Computed values

According to HSE06 + spin-orbit coupling, Mg2Ir5SiB2 (P4/mbm) has an intrinsic S at 300 K of 4 uV/K, an intrinsic S at 600 K of 7 uV/K and an intrinsic S at 900 K of 10 uV/K.
According to HSE06 + spin-orbit coupling, lautite (CuAsS) has an intrinsic S at 300 K of -206 uV/K, an intrinsic S at 600 K of -124 uV/K and an intrinsic S at 900 K of -99 uV/K.
According to r2SCAN + spin-orbit coupling, rock-salt zinc oxide has an intrinsic S at 900 K of -444 uV/K.
According to HSE06 + spin-orbit coupling, BaCa$_2$Sb$_2$ (P$\bar{3}$m1) has a thermopower S (undoped, a direction, 900 K) of -677 uV/K and an undoped c-axis Seebeck coefficient at 900 K of -205 uV/K.